{"formula": "aqueous [RuF(H2O)5]⁺", "case": "octahedral, singlet", "xc": "ωB97M-V/SMD//B3LYP-D4 with no outer waters", "Wiberg bond index (WBI) between Ru and F": 0.36, "smallest WBI between Ru and a coordinated water molecule": 0.26, "Ru–H₂O Wiberg bond order (highest value)": 0.29}